DFT (PBE) run on Sc3InGa2N6 (Cm), neutral N vacancy (site 2 of 6), 24-atom cell, from the pure elements (remark: doubtful: it includes the strain energy of another functional's geometry) finished: ΔE_f = 1.81 eV
r²SCAN+rVV10 run on r-boron nitride, neutral N-site vacancy (VN), 32-site supercell (remark: doubtful) finished: total spin magnetic moment of the cell = 0.998 Bohr magnetons
SevenNet-l3i5 (machine-learned potential) run on NiFe(110) surface (P4/mmm), 5.1 Å thin film finished: specific surface energy = 2.20 J/m²
DFT (PBE) run on Sn2GeSe6 (P-31m), sheet, 1 layer finished: directionally averaged hole effective mass (harmonic mean) = 0.331 m_e
PW91 run on InGaAsSb(11-20) surface (P3m1), 4.4 Å thin film finished: CBM depth below vacuum = 3.57 eV
DFT (PBEsol) run on ZrNiSi2(100) surface (Pmn2_1), 5.8 Å thin film finished: E_vac − E_F = 4.19 eV
vdW-DF2 run on AgCd2CCl (Pm), Ni substitutional on Ag (NiAg), substituted fraction x = 1/6 (remark: doubtful: it includes the strain energy of another functional's geometry) finished: substitution energy E_sub = 0.07 eV
SevenNet-l3i5 (machine-learned potential) run on PdNiSi2 (Pmm2) (remark: doubtful: it relaxed to a cell whose proportions differ from the given one's by over 8%) finished: lowest Γ-point phonon frequency excluding acoustic modes (imaginary reported as negative) = 138.7 1/cm